dilithium oxide (Li2O), (311) thin film, about 14 Å thick, with Ag for the outermost Li by DFT-HSE06 -> computed band gap 2.07 eV